Calculated properties

Calculations on Cs₂ZnGe₃S₈ (No. 14) with revPBE+D3 (remark: it relaxed far from the starting structure) yield a theoretical band gap of 2.08 eV. As measured, Cs2ZnGe3S8 (phase not stated) has a band gap of 3.32 eV.
With G0W0 from r²SCAN, we obtain for cesium antimonide (Cs₂Sb) (No. 62) (cell and ions relaxed in r2SCAN+rVV10) a theoretical least direct gap of 1.32 eV.